Calculated properties

Within hybrid DFT (HSE06), KHI2 (C2/c) is found to have a calculated Eg (direct) of 4.996 eV.
Within B3LYP, tetragonal TlLiS2 (P-4m2, no. 115) is found to have a calculated Eg (direct) of 2.127 eV.
trigonal Ag3RbTe2 (P-3m1, no. 164) (+1.6% equibiaxial strain in (0001), other strain components zero) was studied in RS-DDH, where its calculated Eg (direct) equals 3.264 eV.
orthorhombic PF3 (Ama2, no. 40) (external pressure of 2 GPa) was studied in r2SCAN+D3(BJ)-ATM, where its calculated Eg (direct) equals 6.257 eV.
Within DFT (LDA), CsH2I (Pmmn) (+0.8% biaxial strain in the (001) plane) is found to have a calculated Eg (direct) of 4.655 eV.
cubic PbS2 (Pa-3, no. 205) was studied in hybrid DFT (HSE06), where its calculated Eg (direct) equals 1.868 eV.
rhombohedral ordered In0.5Al0.5N (R3m, no. 160) was studied in TPSS, where its calculated Eg (direct) equals 0.490 eV. Experiment gives In0.5Al0.5N (alloy, wurtzite, P63mc) an optical gap of 2.56 eV (film, sputtered on sapphire, degenerate n-type 10^20-10^21 cm-3, Burstein-Moss shifted).
Within DD-r2SCANH+SOC, NaIF2 (P63/mmc) is found to have a calculated Eg (direct) of 3.528 eV.
Within MGGAC, tetragonal TaLaO4 (I41/a, no. 88) is found to have a calculated Eg (direct) of 5.586 eV.
Within DFT (r2SCAN), orthorhombic Al3InP3Sb (Pmm2, no. 25) (+3% biaxial strain parallel to (001)) is found to have a calculated Eg (direct) of 1.301 eV.
Within DD-RSH-CAM, Rb2CaCl2I2 (I4/mmm) (+2% biaxial strain in the (001) plane) is found to have a calculated Eg (direct) of 6.772 eV.
Within hybrid DFT (HSE06), trigonal Ba3OS2 (P-3m1, no. 164) is found to have a calculated Eg (direct) of 3.202 eV.